[a collision-limit estimate on r²SCAN-D4//PBE0-D3(BJ) with Lindemann falloff] gas-phase reaction Ru(cymene)(chd) → Ru(cyclo[C(CH3)CHCHC(CHCH3)CHCH])(chd) + CH3, chd: 1,3-cyclohexadiene, cymene: p-cymene (remark: not checked against measurements): log10 of the upper-bound first-order rate constant (s⁻¹) at 300 °C under 100 Pa of N2 = -6.4
[r2SCAN meta-GGA] Ru in P63/mmc, no. 194, (10-10) cleavage (remark: this method missed its lab check; r2SCAN probably overstates the clean faces' magnetism; leaves out plastic flow and lattice trapping): ideally brittle (Griffith) mode I toughness, minimised over crack front orientation = 1.84 MPa m^0.5, highest mode-I Griffith critical stress intensity K_G among all crack-front directions = 1.85 MPa m^0.5
[HSE06 on r²SCAN geometries] a-InGaZnO4, O atom (bonded to 1 In and 2 Ga; 2.65 Å from the defect) at an O vacancy (charge 0; the missing O was bonded to 2 In, 1 Ga and 1 Zn; nearest metals In at 1.8 Å, Zn at 1.9 Å, Ga at 2.2 Å, In at 2.7 Å and Zn at 3.2 Å) (remark: such values missed their lab check; a learned potential made the glass): C_Q(¹⁷O) = 6.10 MHz
[r²SCAN+rVV10] Si(100)-(2×1):H with one H on each dimer atom, etch step F2(g) → F (on a further Si) + F (on its neighbour Si), with the surface's Si-Si and Si-Si parted (the first reaction of F2 near the Si-Si back bond of (*Si)2(*SiH)SiH), surface unit cell of 1.18 nm² (remark: not checked against measurements): reaction energy with the separated reactants as the zero of energy = -6.03 eV
[r²SCAN+rVV10] Al0.75Sc0.25N (wurtzite), Si content 6.25% of cation sites, compensating cation vacancies 2.08% of cation sites, (0001) film, +1% biaxial strain, one Al32Sc12Si3N48 SQS (remark: not checked against measurements): √(C_33^D/ρ) = 9.09 km s⁻¹
[transition-state theory on CCSD(T)//PBE0-D3(BJ) with Lindemann falloff] gas-phase reaction Zn(C2H5)(hfac) → ZnH(hfac) + C2H4, hfac: hexafluoroacetylacetonate (remark: the same calculation in ωB97M-V missed its lab check on main-group rates): log10(k_uni/s⁻¹) at 300 °C, 100 Pa N2 buffer gas = -5.5
[HSE06 hybrid DFT] threefold-coordinated Si atom (O_3≡Si•) near the interface of SiO2 on Si(001) (model 4), within non-crystalline SiO2, 3.8 Å from interface no. 1 (remark: one site in one model; one charge is only metastable; this method missed its lab check): 0/-1 CTL referenced to the VBM of amorphous SiO2 = 5.58 eV, separation between the amorphous SiO2 conduction-band edge and the 0/-1 trap level, E_C − E_t = 1.90 eV
[rev-vdW-DF2//r²SCAN+rVV10] bare c(4×4)β-reconstructed GaAs(001) surface, reaction HCl(g) → Cl* + H* (dissociative adsorption) at the two atoms of one dimer (bare As and bare As), middle dimer of the dimer group, 1.28 nm² slab cell (remark: not checked against measurements): adsorption energy before reaction, E(adsorbed) − E(separated) = -0.18 eV, reaction energy with the separated reactants as the zero of energy, to the product = 0.46 eV
[harmonic transition-state theory on RPBE//rev-vdW-DF2] surface dissociation step Hf(NH)Br* + * → HfNBr* + H* on Hf/N-terminated HfN(100) (remark: the program warned about an electronic state; the barrier may be too low, as DFT didn't follow the whole path): log10 of the forward rate constant in s⁻¹ at 200 °C = 1.8, log10 of the forward rate constant in s⁻¹ at 300 °C = 3.7, log10 of the forward rate constant in s⁻¹ at 400 °C = 5.1, log10 of the site-normalized backward rate constant in s⁻¹ at unit coverages, 300 °C = 6.0
[r²SCAN + dilute-defect thermodynamics with r²SCAN vibrations] Al3Lu in Pm-3m, Lu on Al's site paired with interstitial Al, lowest such form found (remark: not checked against measurements): log₁₀ of the thermal-equilibrium defect concentration per lattice site at 400 °C at exact stoichiometry = -23.3, log10 of the equilibrium defect concentration per lattice site at 400 °C with 0.2 at.% excess Al = -30.5, log10 of the equilibrium defect concentration per lattice site at 400 °C with 0.2 at.% excess Lu = -14.3
[HSE06-D3(BJ)//r²SCAN+rVV10] hydroxylated α-cristobalite SiO2(101) (single silanols, 4.9 OH/nm²), reaction O-SiH2(NHtBu)* + H → O-SiH(NHtBu)* + H2 (hydrogen abstraction by a radical; following O-H* + SiH2(NHtBu)2 → O-SiH2(NHtBu)* + tBuNH2; the grafted Si is bonded to one O of the surface), 1.63 nm² surface cell: calculated thin-slab E_g including surface states prior to reaction = 6.12 eV, E_HOMO − E_vac of the slab before the reaction step = -7.12 eV, vacuum-referenced LUMO level of the slab prior to the reaction = -1.00 eV, calculated HOMO–LUMO gap of the thin slab after reaction (including surface states, any gaseous by-product removed) = 2.91 eV, ε_HOMO of the product slab relative to the vacuum level after removal of any volatile product = -5.34 eV, position of the reacted slab's lowest empty electronic state relative to E_vac after release of any product gas = -2.43 eV
[r²SCAN+rVV10//rev-vdW-DF2] dissociation step *CC(C)NH2 → *CCNH2 + *C on the (0001) facet of Co (remark: not checked against measurements): reaction energy with each species adsorbed separately = 0.55 eV